We ran DFT-HSE06 on the Sc–H complex (Sc_Zr–H_i) in monoclinic zirconium dioxide [P2_1/c] (remark: shallow levels aren't counted) and found that its highest stable charge state is 1 e and its lowest stable net charge is -2 e. When the (0001) surface of Na2MgPb [P63/mmc] (ending in Na over MgPb) is calculated with DFT-r2SCAN, the average surface stress (fxx + fyy)/2 (positive in tension) is 0.3 N/m.